First-principles data

1. Ti substituting for Cu at the Σ5 (310)[001] symmetric tilt grain boundary in θ-CuAl2, substituting for Cu 1.6 Å from the boundary plane, one solute atom per 0.91 nm²: r2SCAN (remark: not checked against measurements; a lower, rearranged form isn't counted) segregation energy from a substitutional site in bulk CuAl2 (negative if bound) -0.47 eV